Simulation summary

reaction MoH2(Cp)* → MoH(Cp)* + H* on Si-terminated Mo5Si3(110); RPBE//rev-vdW-DF2; ETS − EIS, with the adsorbed reactant as initial state: 0.04 eV
amorphous In-Ga-Zn-O (In:Ga:Zn = 2:1:1), O atom (neighbours Ga at 1.90 Å (which has 5 O), In at 2.05 Å (6 O), In at 2.07 Å (6 O)), defect-free, quenched sample 8, 1 eV broadening, energy scale calibrated to ZnO's measured peak; LAK with a full core hole on r2SCAN geometries (remark: not checked against measurements; a learned potential made the glass); O K-edge absorption cross section at the 1st of 2 peaks: 0.77 Mb; σ_peak (O K-edge, 2nd of 2 peaks): 0.98 Mb
TaC [#225], Sn interstitial defect (Sn_i); r2SCAN meta-GGA (remark: not checked against measurements; it pushes an atom of C off its site); heat of solution of Sn from bulk tin: 13.19 eV
the reaction CO* → C* + O* on Al/Ru-terminated RuAl(110); rev-vdW-DF2 (remark: not checked against measurements); reaction energy for separately adsorbed reactants and products: -0.01 eV
Ir(CH2CHCH2)3 adsorbed on Ir(100); detailed balance with unit sticking on rev-vdW-DF2 (remark: this method missed its lab check on binding energies); log10 of the desorption rate constant in s⁻¹ at 200 °C: -1.0; log10 of the desorption rate constant in s⁻¹ at 300 °C: 2.3; log10 of the desorption rate constant in s⁻¹ at 400 °C: 4.6
gas-phase oxidative addition of CH4 to Ni(PF3)3 to form NiH(CH3)(PF3)3; ωB97X-D3(BJ) (remark: a species has a lower, rearranged form); net atomic charge of Ni in the product from Hirshfeld population analysis: -0.15 e
the reaction MoOF4* → MoOF3* + F* on Mo(110) precovered with 10.7 O per nm², 1.12 nm² cell; r2SCAN+rVV10//rev-vdW-DF2 (remark: the same calculation in rev-vdW-DF2 missed its lab check on clean surfaces' barriers; the layer has a lower arrangement that the search missed; the layer rearranges into a higher form than its reference, and a lower one may exist); transition-state level on the energy profile, with the gas-phase reactant as zero: -1.70 eV; change in apparent activation energy relative to the clean surface, both measured from the gas phase: 2.41 eV
bare β-Si3N4(0001), N atom (bonded to 2 C and Hf) of intact adsorbed Hf(NEtMe)4, coverage 0.67 per nm²; PBEsol ΔSCF on r2SCAN+rVV10 geometries (remark: not checked against measurements; the surface is metastable, as it has a lower form; partly dissociated, with a bond stretched by over 18%); change in N 1s binding energy from its value for N bonded to 2 C and one Hf in tetrakis(ethylmethylamido)hafnium(IV) vapour: 0.53 eV